crystal & system & functional & remark & smallest eigenvalue of the static dielectric tensor & intermediate principal static dielectric constant & largest principal component of the total (electronic + ionic) static dielectric tensor \\
\hline
(Al, H) co-doped rutile TiO$_{2}$ (2 Ti-site Al and 2 interstitial H in 8 f.u.) & lowest-energy configuration found, relaxed to zero stress, space group P1, ideal rutile axes with a ≤ b, single domain at 0 K and constant strain & PBEsol & the same calculation in r2SCAN+rVV10 missed its lab check; undoped rutile TiO2 comes out much too soft & 42.0 & 53.1 & 85.4 \\
perovskite cell of 8 SrTiO$_{3}$ units with 1 of its titanium atoms replaced by zirconium & stress-free, space group R3, pseudocubic axes a ≤ b ≤ c, single domain at 0 K and fixed strain & PBEsol & the same calculation in r2SCAN+rVV10 missed its lab check; the cell is polar, so this may be a frozen ferroelectric's response; omits the quantum motion that keeps real SrTiO3 non-polar & 69.2 & 96.8 & 96.8 \\
anatase TiO2 with 1 Lu for Ti and 1 Ta for Ti in 8 formula units & lowest arrangement found, stress-free, space group P2, the ideal anatase cell's axes a ≤ b, single domain at 0 K and fixed strain & r2SCAN+rVV10 with PBEsol's Born charges and ε∞ & this method missed its lab check; functionals disagree over twofold along one direction; functionals disagree on whether it's polar; the cell is polar, so this may be a frozen ferroelectric's response; its symmetry isn't settled & 21.1 & 61.7 & 73.4 \\
RP-type layered perovskite Ba$_{3}$Ti$_{2}$O$_{7}$ & coherent (001) film at -2% biaxial strain, one I4/mmm domain, ideal R-P cell axes chosen so that a ≤ b, 0 K, strain held constant & PBEsol & the same calculation in r2SCAN+rVV10 missed its lab check & 35.9 & 191 & 202 \\
perovskite cell of 4 SrTiO$_{3}$ units with 3 of its strontium atoms replaced by barium & lowest arrangement found, (001) film at +2% biaxial strain, space group Pmm2, pseudocubic axes a ≤ b, single domain at 0 K and fixed strain & PBEsol & the same calculation in r2SCAN+rVV10 missed its lab check; for one orientation of the dopants; the cell is polar, so this may be a frozen ferroelectric's response; omits the quantum motion that keeps real SrTiO3 non-polar & 25.9 & 48.9 & 121 \\
Sc-doped SrTiO$_{3}$ perovskite with 1 Sc on Ti sites and 1 interstitial hydrogen per 8 f.u. & lowest-energy config. found, stress = 0, SG P1, pseudocubic a ≤ b ≤ c, single domain, 0 K, const. strain & LDA & the same calculation in r2SCAN+rVV10 missed its lab check; the cell is polar, so this may be a frozen ferroelectric's response; omits the quantum motion that keeps real SrTiO3 non-polar & 103 & 112 & 228 \\
superlattice of alternating (111) layers of perovskite SrTiO$_{3}$ and SrSnO$_{3}$ & alternating 1 and 1 cation layers, zero-stress cell, space group P21/c, pseudocubic axes a ≤ b ≤ c, single domain, 0 K, constant strain & PBEsol & the same calculation in r2SCAN+rVV10 missed its lab check; omits the quantum motion that keeps real SrTiO3 non-polar & 27.6 & 31.4 & 35.4 \\
aluminum- and tantalum-doped TiO$_{2}$ anatase (4 Al and 4 Ta in place of titanium in 8 formula units) & space group P2/c, lowest-energy configuration sampled, fully relaxed at zero pressure, a ≤ b in the parent anatase frame, single domain, strain held fixed, 0 K & r2SCAN+rVV10 with PBEsol's Born charges and ε∞ & this method missed its lab check & 12.0 & 12.9 & 14.5 \\